monoclinic ZrO2 [P21/c, No. 14], Nb_Zr-F_i associate, charge +1, spin 1/2, about C1 symmetry, nucleus: O with 1 F at 2.11 Å, 3 Zr at 2.20 to 2.25 Å and 1 O at 2.25 Å, with the most spin by PBEsol on HSE06 geometries (remark: a lower, rearranged state exists) → isotropic ¹⁷O hyperfine coupling a -40.2 MHz, axial ¹⁷O hyperfine coupling b (A∥ = a + 2b) -95.3 MHz, quadrupole coupling eQVzz/h of ¹⁷O -8.96 MHz, net spin on the atom (in its Voronoi cell) 0.606 electrons
corundum (Al2O3), C_Al-Zn_Al associate, charge +3, spin 3/2, about C3 symmetry, nucleus: O with 4 Al at 1.87 to 2.00 Å, 2.28 Å from the atom with the most spin, mean of 3 alike by DD-PBE0 on HSE06 geometries (remark: a state with opposed spins is lower; the ground state is unsure) → isotropic ¹⁷O hyperfine coupling a -11.2 MHz, axial ¹⁷O hyperfine coupling b (A∥ = a + 2b) -8.46 MHz, quadrupole coupling eQVzz/h of ¹⁷O 3.14 MHz, net spin on the atom (in its Voronoi cell) 0.143 electrons
monoclinic HfO2, Nb_Hf-O_i associate, charge -2, spin 1/2, about C1 symmetry, nucleus: O with 1 Nb at 2.03 Å, 3 Hf at 2.11 to 2.82 Å and 1 O at 2.31 Å, 2.03 Å from the atom with the most spin by HSE06 → isotropic ¹⁷O hyperfine coupling a 0.98 MHz, axial ¹⁷O hyperfine coupling b (A∥ = a + 2b) -4.02 MHz, quadrupole coupling eQVzz/h of ¹⁷O -2.10 MHz, field-gradient asymmetry η 0.53, net spin on the atom (in its Voronoi cell) 0.023 electrons, net p spin on the atom (in its PAW sphere) 0.006 electrons
α-quartz GeO2 [P3121], Al on Ge's site, charge +1, spin 1, about C2 symmetry, nucleus: O with 2 Ge at 1.72 to 1.76 Å, 2.74 Å from the atom with the most spin, mean of 2 alike by DD-PBE0 on HSE06 geometries → isotropic ¹⁷O hyperfine coupling a -2.51 MHz, axial ¹⁷O hyperfine coupling b (A∥ = a + 2b) -2.94 MHz, quadrupole coupling eQVzz/h of ¹⁷O -7.68 MHz, net spin on the atom (in its Voronoi cell) 0.028 electrons